Simulation summary

| formula | symmetry | system | method | remark | result |
|---|---|---|---|---|---|
| CuAu5Se3 | No. 12 | - | r2SCAN+rVV10 | - | total magnetic moment per atom 0.00 μB per atom |
| YCo | No. 141 | (100) facet | r²SCAN | - | γ_surf 1.38 J/m² |
| BaClF5 | No. 140 | - | diffusion Monte Carlo on cohesion (with LDA's fixed nodes, against r2SCAN) | - | change in cohesive energy on going from DFT to diffusion QMC -0.34 eV per atom |
| Ti3MnFe4Co4Si4 | No. 225 | - | r²SCAN | - | largest local moment 2.98 μB; spontaneous magnetization 0.45 T; absolute spin polarisation at the Fermi level 100 %; ferromagnetic stabilization energy relative to the lowest competing magnetic order 19 meV per magnetic atom |
| IrB | No. 187 | (10-10) facet | r²SCAN | - | γ_surf 1.99 J/m² |
| BiRuO3F | Cc | - | r²SCAN | - | total magnetic moment per atom 0.00 μB per atom |
| FeNi2 | No. 63 | (010) facet | r²SCAN | - | vacuum work function 4.86 eV |
| Pa2AlC2 | No. 139 | - | r²SCAN | - | volumetric mass density 10.37 g/cm3; ΔE vs. competing phases -10 meV atom⁻¹; E_coh 6.82 eV per atom; electronic DOS g(EF) 0.72 per eV per atom |
| MgNb2Si | No. 26 | - | r²SCAN | - | atomic volume 18.0 Å3/atom |
| Mn2CuGa | No. 225 | - | r2SCAN, by a search for non-collinear orders | - | net magnetic moment (non-collinear calculation) 4.83 μB per formula unit |
| LiMnTe2 | No. 227 | - | r²SCAN | - | largest local moment 4.19 μB; spontaneous magnetization 0.49 T; absolute spin polarisation at the Fermi level 99 %; ferromagnetic stabilization energy relative to the lowest competing magnetic order 61 meV per magnetic atom |
| Y2CuO4 | Cmce | - | r2SCAN+U | - | ΔEf -3.04 eV per atom |
| Mg3Ti3O8 | No. 15 | - | r2SCAN+U | - | largest local moment 0.63 μB; spontaneous magnetization 0.00 T; ferromagnetic stabilization energy relative to the lowest competing magnetic order -2 meV per magnetic atom |
| CuZnGaS3 | No. 20 | temperature: 300, carriers: electrons, doping: 19 | AMSET in r2SCAN with spin-orbit coupling | - | n-type carrier mobility at 300 K computed with AMSET 410 cm²/Vs; thermoelectric power from AMSET for 10¹⁹ electrons/cm³ at 300 K -122 μV K⁻¹; peak n-type thermoelectric power factor S²σ at 300 K from AMSET 6.1 μW/(cm K²) |
| Sc7N | P63/mmc | - | r²SCAN | the magnetic order is undecided | total magnetic moment per atom 0.40 μB per atom |
| Fe3InO6 | No. 206 | (111) facet | r2SCAN+U | - | ionization potential (IP) 6.27 eV |
| VMn4B3 | I4/mcm | - | r²SCAN | - | G 165 GPa; tensile modulus 392 GPa |
| Ta4Mn5CoAl2 | No. 12 | - | r²SCAN | - | largest local moment 2.62 μB; spontaneous magnetization 0.21 T; absolute spin polarisation at the Fermi level 3 %; ferromagnetic stabilization energy relative to the lowest competing magnetic order -86 meV per magnetic atom |
| Mn2Fe5GaN8 | No. 8 | - | r²SCAN | - | atomic volume 11.1 Å3/atom |
| BiPtS3 | No. 11 | - | r2SCAN+rVV10 | - | atomic volume 22.2 Å3/atom |
| BaMnFe4O8 | No. 162 | - | HSE06 | the magnetic order is undecided | total magnetic moment per atom 0.36 μB per atom |
| Y9Fe4Ni2 | P-1 | (100) surface | r²SCAN | - | vacuum work function 3.19 eV |
| VPdGe | No. 62 | - | r²SCAN | - | G 68 GPa; tensile modulus 176 GPa |
| LuMnAsTe | No. 129 | - | r2SCAN+rVV10 | - | atomic volume 26.1 Å3/atom |
| Cu5AgP2 | No. 160 | - | r2SCAN+rVV10 | - | atomic volume 14.4 Å3/atom |
| Al3O5 | No. 71 | - | r²SCAN | - | volumetric mass density 3.70 g/cm3; ΔE vs. competing phases 258 meV atom⁻¹; E_coh 5.97 eV per atom |
| LaPd3 | No. 194 | - | r²SCAN | - | volumetric mass density 10.12 g/cm3; ΔE vs. competing phases 45 meV atom⁻¹; E_coh 4.83 eV per atom; electronic DOS g(EF) 0.29 per eV per atom |
| YTa3N6 | No. 206 | - | r²SCAN | - | atomic volume 12.4 Å3/atom |
| Sr5PtC2S2 | No. 8 | - | r²SCAN | - | total magnetic moment per atom 0.00 μB per atom |
| La2Si2Sb | No. 166 | - | r²SCAN | - | volumetric mass density 5.65 g/cm3; E_coh 4.91 eV per atom; electronic DOS g(EF) 0.421 per eV per atom |
| Y5B2 | Pmm2 | - | r²SCAN | the magnetic order is undecided | largest local moment 0.40 μB; spontaneous magnetization 0.09 T; absolute spin polarisation at the Fermi level 4 %; ferromagnetic stabilization energy relative to the lowest competing magnetic order 3 meV per magnetic atom |
| MgTi3O6 | No. 148 | - | r2SCAN+U | - | G 90 GPa; tensile modulus 225 GPa |